compound & space group & system & method & result \\
\hline
CaAgO2 & Cmme & -2.4% uniaxial strain along [001] & PBEsol & density of states within about 0.2 eV of the Fermi level 0.191 states/eV per atom; energy relative to the unstrained cell 2.931 meV/atom; uniaxial stress, positive in tension -2.823 GPa \\
CoGeSb & #61 & - & PBE & largest spin moment on one atom 0.000 μB \\
ZrSiC$_2$ & #156 & - & PET-OMAD-S (machine-learned potential) & formation energy -0.05 eV/atom \\
GeHf$_2$O$_6$ & #21 & ε$_{biax}$ = +1.5% in the (100) plane & HSE06@PBE & calculated smallest direct gap 6.065 eV \\
ordered NbAs$_{0.25}$P$_{0.75}$ & #9 & Cc configuration, 50% heteroatomic pairs & PBE & density 6.817 g/cm³; mean distance to the nearest neighbour 2.550 Å; lattice constant a 9.558 Å; lattice constant b 9.558 Å; lattice constant c 6.231 Å; β of the conventional cell 112.6 ° \\
YSc$_3$InN$_5$ & #8 & - & PET-OMAD-S+D3(BJ) (machine-learned potential) & bulk modulus 192 GPa \\
BaAuTeF & #129 & - & PBEsol & volume 23.3 Å³/atom \\
AlB$_4$As$_5$ & #42 & - & GFN1-xTB (tight binding) & lowest optical phonon at the zone centre (negative if imaginary) -329.9 cm⁻¹ \\